First-principles data

* Zr2AlC MAX phase (P63/mmc): HISS cell volume per atom 17.2 A^3/atom
* Zr4Nb4Sn3Ge (Amm2): r²SCAN ΔHf -0.53 eV/atom
* Mn5Al2 (R-3m, rhombohedral): HSE net magnetization 2.89 Bohr magnetons per atom
* Sn3As2S6 (P-3, trigonal): r²SCAN elastic stiffness coefficient c33 53.50 GPa, elastic stiffness coefficient c44 20.71 GPa, Poisson's ratio from the Hill-averaged bulk and shear moduli 0.331, longitudinal wave speed cL in a polycrystal 3.482 km/s, speed of sound (shear waves, polycrystal) 1.752 km/s, θD^el 198.4 K